Simulation summary

LAK on r2SCAN geometries run on amorphous Ga-Zn mixed oxide with a molar Ga-to-Zn ratio of 1:2, Zn atom (bonded to 3 O; to 4 O without the defect; 1.45 Å from the defect) at an O vacancy (charge 0; the missing O was bonded to 4 Zn; nearest metals Zn at 1.4 Å, Zn at 1.4 Å, Zn at 1.7 Å, Zn at 3.1 Å and Zn at 3.4 Å) (remark: such values missed their lab check; a learned potential made the glass) finished: quadrupole coupling C_Q of ⁶⁷Zn = 15.3 MHz